Computed values

scheelite-type RbReO4 by DFT-r2SCAN -> electronic permittivity by r2SCAN 2.57
rhombohedral Ca2Rh3Sb (R-3m) by DFT-r2SCAN -> volume 19.0 Å³ per atom
hexagonal K3Ba3SbP2 (P-62m) by r2SCAN+rVV10 (remark: without LO-TO splitting) -> top optical phonon 204 cm⁻¹
D019 Mg0.25Cd0.75 by DFT-r2SCAN -> density 7.16 g/cm³, energy above competing phases -4 meV/atom, cohesive energy 1.29 eV/atom, states at Fermi level 0.28 per eV per atom